First-principles data

Ag3Ga (space group Pm-3m) by MS2 => N(E) within ~0.2 eV of EF 0.325 states/eV per atom, average Fermi velocity 10.99 10⁵ m/s